Computed values

With PBEsol, we obtain for P-segregated Cu(111)/3C-SiC(1̄1̄1̄) coincidence interface, C-terminated (one impurity atom per 0.72 nm², near-coincidence match of 13:9 surface cells, in-plane rotation 13.9°, misfit accommodated by straining SiC -1.4% and -1.4%) (remark: the same calculation in r2SCAN missed its lab check; an idealized interface, with no sites tried inside the SiC; includes a transfer of charge that parted faces wouldn't have) a Rice-Wang embrittlement energy per solute atom, signed negative for embrittlers and positive for cohesion enhancers, solute ending up on the SiC fracture surface of -1.60 eV. Calculations on the band of the symmetric C-H stretch of CH3 bonded to Si (mixed with the symmetric C-H stretch of CH3 bonded to Ga; one mode per cell) at the reacting site after the step Ga(CH3)3(g) → Ga(CH3)2* + CH3* (at two bonded surface atoms (bare Si and bare Si)) on H-terminated Si(110) (apart from the reaction site) (cell area 1.3 nm²) with PBEsol (remark: the product may have lower forms) yield an average interatomic distance in the bonds that stretch of 1.104 Å. Calculations on an additional F atom in a-W₆₄B₂₀N₁₆ (averaged over supercells, most stable site in each) with r2SCAN (remark: a most stable site has a host atom moved to another place, and a lower one may have been missed; a learned potential made the glass) yield a distance from F to the nearest host atom of 2.10 Å and a number of host atoms coordinating F of 3. With r²SCAN on r²SCAN+rVV10 geometries, we obtain for reacted SiMe2(NMe2)2 (split into C4H12NSi (on Ta) and C2H6N (on Ta)) on bare θ-TaN(0001), ending in Ta (θ = 1.12 nm⁻²) (remark: the surface is metastable, as it has a lower form; other products may be lower) a WF after adsorption of 3.10 eV. With rev-vdW-DF2, we obtain for an ordered monolayer of the sulfonic acid C6H6O3S (R-SO3H → RSO3* + ½ H2, R = phenyl) on bare Ir(111) surface (surface density 3.93 molecules per nm², 2 in each cell) (remark: not checked against measurements) a substrate workfunction (WF) before SAM deposition of 5.79 eV. With RPBE//r²SCAN+rVV10, we obtain for the reaction TiCl3* → TiCl2* + Cl* (further dissociation; following TiCl4 → TiCl3* + Cl*; the grafted Ti is bonded to two O of the surface) on unpassivated monoclinic HfO₂(1̄11) surface (1.31 nm² surface cell) (remark: not checked against measurements) a reaction energy, E(products) − E(reactants) of -0.03 eV. Calculations on a Si atom (bonded to N and 3 C; one of 2 alike) of intact adsorbed SiMe3(NHSiMe3) on clean Ge(100)-p(2×2) with buckled dimers (θ = 0.78 nm⁻²) with r²SCAN ΔSCF on r²SCAN+rVV10 geometries (remark: not checked against measurements) yield a ΔEB(Si 2p3/2) vs. gas-phase SiMe3(NHSiMe3) Si bonded to N and 3 C of 0.23 eV, an initial-state part of the Si 2p3/2 shift (relative to Si bonded to N and 3 C in gaseous SiMe3(NHSiMe3)) of 1.72 eV and a final-state (screening) part of the Si 2p3/2 shift (relative to Si bonded to N and 3 C in gaseous SiMe3(NHSiMe3)) of -1.49 eV. With r2SCAN, we obtain for a free-standing 1.18 nm thick (111) film of Mo in Im-3m (13 atomic layers, with 5.8 H atoms/nm² adsorbed in an ordered layer on the top face, 300 K, current along [10-1], by projection on atomic spheres) a proportion of the total ballistic conductance G_bal in the hydrogen adlayer of 0.2 %, a proportion of the total ballistic conductance G_bal in atomic plane 1, counting from the top of 11.0 %, a proportion of the total ballistic conductance G_bal in atomic plane 2, counting from the top of 5.7 %, a proportion of the total ballistic conductance G_bal in atomic plane 3, counting from the top of 8.6 %, a proportion of the total ballistic conductance G_bal in atomic plane 4, counting from the top of 5.7 % and a proportion of the total ballistic conductance G_bal in atomic plane 5, counting from the top of 7.6 %. With ωB97M-V/SMD//B3LYP-D4, we obtain for H₃PO₄-mediated Si–O bond cleavage of SiF₃-OH in water (associative attack at 1 molar etchant, with 3 more water molecules included explicitly) (remark: this method missed its lab check; no saddle was found, so a constrained structure stands in for it) an electronic energy of TS3 (Si-O bond cleavage) relative to the separated reactants of -20.9 kJ mol⁻¹. Calculations on CH₃CH₂I(ads) → CH₂CH₂I(ads) + H(ads) on Ru(0001) at a CO precoverage of 9.8 nm⁻² (surface cell area 1.02 nm²) with optB88-vdW//rev-vdW-DF2 (remark: the same calculation in rev-vdW-DF2 missed its lab check on clean surfaces' barriers; any barrier to entering the layer is left out; only an estimate, as no saddle converged; further bonds break past the saddle) yield an energy of the activated complex relative to the reactant in the gas phase of -0.08 eV. With HSE06, we obtain for the N–vacancy complex (N(O)–V(O)) in B1 magnesium oxide (lowest-energy structure on the migration pathway) (remark: a rival form or path lies close; not checked against measurements) a lowest principal elastic dipole moment at charge -1 and EF = Ev (positive sign: defect expands the lattice) of 6.8 eV, a middle eigenvalue of the elastic dipole tensor, charge state -1, EF at the valence band maximum (positive for lattice expansion) of 7.4 eV and a largest elastic dipole eigenvalue at charge -1, Fermi energy at the valence-band maximum (positive if the lattice expands) of 7.6 eV. With ωB97M-V//r²SCAN+rVV10, we obtain for the reaction SiH2Cl2(g) + NH2* → NH(SiH2Cl)* + HCl(g) (exchange with a surface group; the molecule's Si atom gives one of its own H atoms to the leaving group, and takes the surface's) at a surface Ga atom on otherwise H-covered GaN(0001) (H on three top atoms in four, a neighbouring Ga bears H, 1.05 nm² cell) (remark: not checked against measurements; the surface rearranged as it relaxed) a ΔE_ads before reaction (negative if bound) of -0.62 eV.